Calculated properties

With ωB97M-V/SMD//B3LYP-D4, we obtain for the second transition state in the aqueous cleavage of the Ge-O bond of GeH3-OH by HF with H3O⁺ (3 further explicit waters, etchant at 1 mol/L, its parts already together, associative path; at this point: Ge-O breaks) a central Ge atomic charge (IAO) of 0.89 e and a leaving O atom charge (IAO) of -0.76 e.